Simulation summary

According to ωB97M-V//r²SCAN+rVV10, the ligand transfer F* + SiFCl3 → Cl* + SiF2Cl2, which hands Cl to a top Al atom (originally bonded to 3 O and 3 F) on α-Al2O3(0001) slab with a fluorinated surface holding 15.3 F per nm² (simulation cell with a 1.37 nm² cross-section parallel to the surface) (remark: not checked against measurements; a surface atom is also pulled from its site) has an energy change from the separated reactants to the products as adsorbed, desorption not included of 1.74 eV.
At the harmonic transition-state theory on optB88-vdW//rev-vdW-DF2 level, the reaction Al(CH3CH(CH2)CH3)2(iPr-amd)* → Al(CH3CH(CH2)CH3)2* + iPr-amd* on Al/Cu-terminated θ-CuAl2(101) (iPr-amd: N,N'-diisopropylacetamidinate) (remark: the same calculation in rev-vdW-DF2 missed its lab check on barriers; the surface itself rearranges) shows a log10 of the rate constant of the forward reaction in s⁻¹ at 200 °C of 9.2, a log10 of the rate constant of the forward reaction in s⁻¹ at 300 °C of 9.9, a log10 of the rate constant of the forward reaction in s⁻¹ at 400 °C of 10.5, a lg(k_rev/s⁻¹) at 300 °C, site-normalised, unit coverages of 6.6 and a common logarithm of the reaction probability per molecule striking the surface from the gas at 300 °C of 0.0.
At the TASK level, V_O–N complex near the a-Al2O3/a-InGa3Zn2O8 interface (5.2 angstroms inside the Al2O3 (amorphous) from interface 1) (remark: one site in one model; a metastable level in HSE06; includes a wider rearrangement of the stack; the same calculation in HSE06 missed its lab check) shows a thermodynamic charge-state transition energy (+3/+2) measured from the valence band top of amorphous InGa3Zn2O8 of 0.98 eV and a thermodynamic charge-state transition energy (+2/+1) measured from the valence band top of amorphous InGa3Zn2O8 of 0.68 eV.
At the CCSD(T)//ωB97X-D3(BJ) level, the loss of H2O from HfF4(OH2) to give HfF4 in the gas phase (remark: not checked against measurements) shows a BDE(0 K) of 0.74 eV.
According to rev-vdW-DF2, the band of the symmetric C-H stretch of CH3 bonded to N (one mode per cell) at the reacting site after the step SiMe3(NMe2) → SiMe3* + NMe2* on θ_O = 0.5 ML on Mo(110), threefold hollow sites, (2×1) (cell covering 1.1 square nanometres) (remark: the product may have lower forms) has a mean bond length ⟨r⟩ of the stretching bonds of 1.104 Å.
At the HSE06 level, a Si atom (bonded to 4 C at 1.84 to 1.97 Å; 2.6 Å from the defect's centre; 1.4 Å into the 4H-SiC from the interface at the C face (000-1) of 4H-SiC) at a C dangling bond (backed by three Si) with added NH2 (charge +1; spin moment 1 μB; 0.6 Å into the amorphous SiO2 from the interface at the C face (000-1) of 4H-SiC) in a stack of SiO2 on the (0001) and (000-1) surfaces of 4H-SiC (remark: one small model of the interface) shows a ground-state Si partial charge from intrinsic atomic orbitals of 1.08 e.
According to r²SCAN on r²SCAN+rVV10 geometries, a Cl atom (bonded to Si; Cl-Si 2.20 Å) of intact adsorbed Si2Cl6 on bare Si0.5Ge0.5(100), with buckled dimers (p(2×2)) (coverage 0.82 per nm²) (remark: one random arrangement of the alloy; at best metastable, as a reacted form is lower) has a ground-state QTAIM charge of Cl of -0.75 e, a Bader charge of Cl with the core hole (hole charge included) of -0.05 e and a ΔN_Bader of the adsorbate (core-hole state minus ground state, overestimates charge transfer) of 0.32.
At the RPBE-D3//r²SCAN+rVV10 level, SF6 adsorbed on bare GaAs(110) (coverage 0.74 per nm², reacted: split into SF3 (unbound) and 3 × F (on Ga), 3 S-F bonds opened) (remark: the same calculation in r2SCAN+rVV10 missed its lab check; other products may be lower) shows an E_ads for reactive adsorption from the gas phase (negative if exothermic) of -2.92 eV.
At the PBEsol ΔSCF on r²SCAN+rVV10 geometries level, a Si atom (in H2ISi; bonded to 2 H and I, and to Ti of the surface) of the adsorbed product of the step SiH2I2 → SiH2I* + I* on bare TiN(100) (coverage 0.86 per nm²) (remark: not checked against measurements; the program warned about the relaxation's electronic state; the product may have lower forms) shows a Si 2p3/2 CLS (reference: Si bonded to 2 H and 2 I in SiH2I2 gas, adsorbate-free surface WF added) of -4.89 eV.
At the r²SCAN on HSE06 geometries level, a complex of substitutional Al and substitutional Mg (Al_C–Mg_C) in cubic carbon (C) [Fd-3m] (charge state 0, total spin 1/2, point group approx. Cs) shows a N↑ − N↓ summed over all Al atoms of 0.03 electrons, a N↑ − N↓ summed over all C atoms of 0.96 electrons and a N↑ − N↓ summed over all Mg atoms of 0.01 electrons.
At the ωB97M-V/SMD//B3LYP-D4 level, the reaction of H3PO4 with Si(OSiH3)F2–OSiH3 (model compound for SiO2) that cleaves the Si–O linkage in aqueous solution (1 extra explicit H2O, 1 M etchant, associative mechanism) (remark: this method missed its lab check) shows a free energy of activation ΔG_act (25 °C, max. rise from reactants or any prior minimum) of 55.6 kJ mol⁻¹, a lg(k/s⁻¹) per bond from Eyring theory at 25 °C and c(etchant) = 1 mol/L of 3.1 and a log10 k_Eyring (second order, per bond, k in L mol⁻¹ s⁻¹, dilute limit, 25 °C) of 3.1.
At the HSE06 level, Ga_i near the a-Al2O3/a-InGaZn4O7 interface (depth of 4.6 Å in amorphous Al2O3 from interface 2, 4 O neighbor(s) in charge state +3, 1 O neighbor(s) in charge state +1) (remark: one site in one model; includes a wider rearrangement of the stack; the defect moves or rebonds away from this site; not converged with the cell's size; its depth differs with its charge; this method missed its lab check) shows a defect effective U parameter centered on charge state +2 of -2.87 eV.